DFT results

At the r²SCAN level, Sr3YGaN4 [P-1] (no spin) shows a density of 5.13 g/cm³ and a cohesive energy of 4.49 eV/atom.

According to r²SCAN, NbWMn2 intermetallic [Fm-3m] has a density of 11.74 g/cm³, an energy above competing phases of 201 meV/atom, a cohesive energy of 5.05 eV/atom and a states at Fermi level of 0.64 per eV per atom.

According to r²SCAN, Hf5BAs3 [P63/mcm] has a density of 12.33 g/cm³, an energy above competing phases of 80 meV/atom, a cohesive energy of 6.13 eV/atom and a states at Fermi level of 0.29 per eV per atom.

According to r²SCAN+U, LaNiInRuO6 [Pc] has a density of 7.23 g/cm³ and an energy above competing phases of 64 meV/atom.